Task: estimate the GGA-PBEsol result for tantalum tin platinum sulfide (TaSnPtS₆) (P3m1, no. 156) (P = 3 GPa).
Answer: density of states within about 0.2 eV of the Fermi level 0.229 states/eV per atom

Task: estimate the rev-vdW-DF2 result for intermetallic NbMoPt₆ (P-6m2, no. 187).
Answer: density of states within about 0.2 eV of the Fermi level 0.617 states/eV per atom

Task: estimate the PBE+D3(BJ) result for WVS4 (P-6m2).
Answer: density of states within about 0.2 eV of the Fermi level 0.303 states/eV per atom, spin polarisation near the Fermi level -38.28 % and largest spin moment on one atom 0.709 μB

Q: What does GGA-PBEsol give for lead iridium oxide (Pb₂Ir₂O₅) (P4/mmm, no. 123)?
A: The density of states within about 0.2 eV of the Fermi level is 0.605 states/eV per atom, the spin polarisation near the Fermi level is -18.72 % and the largest spin moment on one atom is 0.507 μB.

Q: What does r2SCAN meta-GGA give for CsAgF3 (I4/mcm) (-2.4% biaxial strain in the (100) plane)?
A: The density of states within about 0.2 eV of the Fermi level is 0.205 states/eV per atom, the energy relative to the unstrained cell is 6.872 meV/atom and the mean in-plane stress, positive in tension is -2.463 GPa.

Q: What does r2SCAN meta-GGA give for molybdenum cobalt phosphide (MoCoP₂) (P-3m1, no. 164)?
A: The density of states within about 0.2 eV of the Fermi level is 0.523 states/eV per atom and the mean Fermi velocity is 4.112 10⁵ m/s.

Q: What does GGA-PBE give for intermetallic CaZn₂Cu₃ (Cmmm, no. 65) (uniaxial [100] strain of +3%, laterally clamped) (remark: doubtful: the k-mesh, or the interpolation on it, may be too coarse)?
A: The density of states within about 0.2 eV of the Fermi level is 0.448 states/eV per atom.

Task: estimate the DFT-LDA result for molybdenum antimonide (MoSb₂) (Pnnm, no. 58) (same cell size and shape as CrSb₂).
Answer: density of states within about 0.2 eV of the Fermi level 0.795 states/eV per atom

Q: What does r2SCAN meta-GGA give for Ni4GeSi3 (R3) (-0.5% biaxial strain in the (0001) plane)?
A: The density of states within about 0.2 eV of the Fermi level is 0.333 states/eV per atom.

Task: estimate the GGA-PBE result for a freestanding sheet of hafnium tin selenide (HfSnSe₄) (uniaxial Δa/a0 = +2% at fixed transverse dimensions, with a the shortest lattice vector).
Answer: density of states within about 0.2 eV of the Fermi level 0.205 states/eV per atom and uniaxial stress, positive in tension 0.985 N/m

Q: What does rVV10 give for TiSSe (P-3m1, no. 164) (same cell size and shape as SnSSe) (remark: doubtful)?
A: The density of states within about 0.2 eV of the Fermi level is 0.266 states/eV per atom.

Q: What does GGA-PBE give for TaTi₄CN₄ (Imm2, no. 44)?
A: The density of states within about 0.2 eV of the Fermi level is 0.413 states/eV per atom.